According to r²SCAN, Hf5Ga (Cmmm, #65) has an interband ε2 (3 eV) of 15 and an interband ε2 (5 eV) of 10.
According to r²SCAN, Nb2RuAu (P4/mmm, #123) has an interband ε2 (0.5 eV) of 70, an interband ε2 (0.75 eV) of 55, an interband ε2 (1 eV) of 52, an interband ε2 (1.25 eV) of 41, an interband ε2 (1.5 eV) of 32 and an interband ε2 (2 eV) of 30.
According to r²SCAN, Au8InAl2 (C2/m, #12) has an interband ε2 (0.5 eV) of 104, an interband ε2 (0.75 eV) of 59, an interband ε2 (1 eV) of 48, an interband ε2 (1.25 eV) of 36, an interband ε2 (1.5 eV) of 26 and an interband ε2 (2 eV) of 16.
According to r²SCAN, Sc4Zr5 (I4/mmm, #139) has an interband ε2 (3 eV) of 14 and an interband ε2 (5 eV) of 6.0.
According to r²SCAN, Sc2Ni3Zn4 (Fmmm, #69) has an interband ε2 (3 eV) of 12 and an interband ε2 (5 eV) of 6.2.
According to r²SCAN, MgHg2 (I4/mmm) has an interband ε2 (0.5 eV) of 50, an interband ε2 (0.75 eV) of 41, an interband ε2 (1 eV) of 50, an interband ε2 (1.25 eV) of 50, an interband ε2 (1.5 eV) of 47 and an interband ε2 (2 eV) of 24.
According to r²SCAN, LaNiN3 (Cmmm, #65) has an interband ε2 (0.5 eV) of 58, an interband ε2 (0.75 eV) of 25, an interband ε2 (1 eV) of 18, an interband ε2 (1.25 eV) of 14, an interband ε2 (1.5 eV) of 15 and an interband ε2 (2 eV) of 15.
According to r²SCAN, La2Pt2Ga (Cmmm, #65) has an interband ε2 (3 eV) of 12 and an interband ε2 (5 eV) of 8.3.